Simulation summary

According to r2SCAN+rVV10, LaSr$_{3}$Te$_{4}$ (space group Cmmm, #65) has a band centre from the Fermi level (filled shells, Te 5p) of -3.72 eV. According to DFT (r2SCAN), SrCu3Si (space group Imma) has a colour CIELAB (L*) of 80, a colour CIELAB (a*) of 1, a colour CIELAB (b*) of 5 and a colour CIELAB (C*) of 5. According to DFT (r2SCAN), Ga$_{2}$S$_{2}$Se$_{2}$Zn (space group P1, #1) has a mean electron effective mass of 0.22 electron masses. At the DFT (r2SCAN) level, cubic perovskite GaLaO$_{3}$ shows a mean electron effective mass of 0.66 electron masses. At the r2SCAN+rVV10 level, CoMnNiS$_{3}$ (space group P2$_{1}$/m, #11) shows a log moment slope with log volume of 0.62 and a hydrostatic bulk modulus of 28.9 GPa. According to r2SCAN shifted to the HSE06 gap+SOC, Pb3Al2F12 (space group P21/c) has a refractive index at 589 nm (perpendicular to the bc plane) of 1.70, a refractive index at 589 nm (along c) of 1.71 and a refractive index at 589 nm (along b) of 1.72. At the DFT (r2SCAN) level, Al$_{3}$Sr$_{3}$Zn$_{8}$ (space group Immm, #71) shows a resistivity times mean free path along worst axis of 33.0 ×10⁻¹⁶ Ω m². At the r2SCAN+rVV10 level, RhBrCl2 (space group C2/m) shows an electron mass within layers of 2.6 m_e, an electron density of states mass of 3.2 m_e, an effective density of conduction states at 300 K of 1.5e+20 per cm³, a distance to the next conduction band of 0.00 eV, a hole mass of 1.7 m_e and a hole mass within layers of 1.5 m_e. According to r2SCAN+rVV10, PdRbS$_{4}$V (space group I4/mcm, #140) has a shear modulus of 9.1 GPa, a Young's modulus of 23.8 GPa, a Poisson ratio of 0.31, a density of 3.17 g/cm³, a hydrostatic bulk modulus of 18.3 GPa and a universal anisotropy index of 4.7. At the r2SCAN+rVV10 level, C19H14N4OS (space group P-1) shows a hole mass (at 14° from [110]) of 5.4 m_e and a hole mass (at 16° from [1−10]) of 23 m_e. According to DFT (r2SCAN), AgAu$_{2}$PtSr$_{8}$ (space group P2/m, #10) has a states at Fermi level with spin-orbit coupling of 0.51 per eV per atom. At the DFT (r2SCAN) level, CsKNpO$_{4}$ (space group I4mm, #107) shows a formation energy of -2.70 eV per atom. According to r2SCAN+rVV10, ReH6Cl12 (space group P-1) has an electrons per atom (filled shells, Re 5d) of 4.7, a band centre from the valence band top (filled shells, Re 5d) of -4.63 eV, an electrons per atom (filled shells, H 1s) of 0.4, a band centre from the valence band top (filled shells, H 1s) of -5.86 eV, an electrons per atom (filled shells, Cl 3p) of 5.3 and a band centre from the valence band top (filled shells, Cl 3p) of -2.76 eV. At the r2SCAN+rVV10 level, the 119Sn Mössbauer spectrum of BiCa$_{2}$Sn (space group P4/mmm, #123) shows an isomer shift against CaSnO3 or SnO2 (Sn) of 2.30 mm/s, a quadrupole splitting (Sn) of 2.01 mm/s, a field gradient Vzz (Sn) of -24.3 ×10²¹ V/m² and a field gradient's asymmetry (Sn) of 0.00. According to DFT (r2SCAN), B$_{2}$C$_{2}$Ca (space group P4/mbm, #127) has a reflectance (450 nm) of 24 %, a reflectance (550 nm) of 27 %, a reflectance (633 nm) of 29 % and a reflectance (650 nm) of 30 %. According to DFT (r2SCAN), ordered Au$_{3}$Ga$_{0.5}$Al$_{1.5}$ (space group P2$_{1}$/m, #11) has an electrons per atom (filled shells, Al 3p) of 2.3 and a band centre from the Fermi level (filled shells, Al 3p) of -4.37 eV. According to DFT (r2SCAN), AgHfPdZn (space group F$\bar{4}$3m, #216) has a unscreened plasma energy of free electrons of 4.94 eV, a lowest plasmon of 12.65 eV, a plasmonic quality −ε1/ε2 at 633 nm of 0.66, a sunlight absorbed by an opaque piece of 40 %, a daylight through a 10 nm film of 50 % and a mean interband ε2 from 800 to 2500 nm of 39. According to DFT (r2SCAN), IrLaPdY (space group F$\bar{4}$3m, #216) has a states at Fermi level with spin-orbit coupling of 0.57 per eV per atom. At the hybrid DFT (HSE06) level, Cs$_{2}$F$_{5}$Pd (space group P4/mmm, #123) shows a calculated band gap of 3.01 eV. At the DFT (r2SCAN) level, RuSn$_{2}$Y (space group Cmcm, #63) shows a resistivity times mean free path along worst axis of 38.4 ×10⁻¹⁶ Ω m². At the DFT (r2SCAN) level, GaLa$_{2}$Sc (space group P2$_{1}$/m, #11) shows a colour CIELAB (L*) of 81, a colour CIELAB (a*) of 0.00, a colour CIELAB (b*) of 1 and a colour CIELAB (C*) of 1. According to DFT (r2SCAN), CaCoZnP (space group P4/nmm) has a magnetisation of 0.075 T and a spin polarisation at Fermi level of 33 %. According to DFT (r2SCAN), Ca$_{2}$O$_{3}$Zn (space group Cmc2$_{1}$, #36) has a quadrupole coupling size (Zn) of 10.1 MHz and a highest NQR line (Zn) of 2.67 MHz. According to DFT (r2SCAN), Mg3CuAl3Si2 (space group P-62m) has a volume of 16.8 Å³ per atom.